Calculated properties

G0W0@ωB97X-D3(BJ)//ωB97X-D3(BJ) gives gaseous Ga(Me-amd) (name: (N,N'-dimethylacetamidinato)gallium) (remark: not checked against measurements) a binding energy of occupied level 8 counted down from the HOMO, degenerate levels counted once of 14.4 eV, a binding energy of occupied level 9 counted down from the HOMO, degenerate levels counted once of 14.7 eV, a binding energy of occupied level 10 counted down from the HOMO, degenerate levels counted once of 15.6 eV, a binding energy of occupied level 11 counted down from the HOMO, degenerate levels counted once of 16.2 eV, a binding energy of occupied level 12 counted down from the HOMO, degenerate levels counted once of 16.3 eV and a binding energy of occupied level 13 counted down from the HOMO, degenerate levels counted once of 17.3 eV.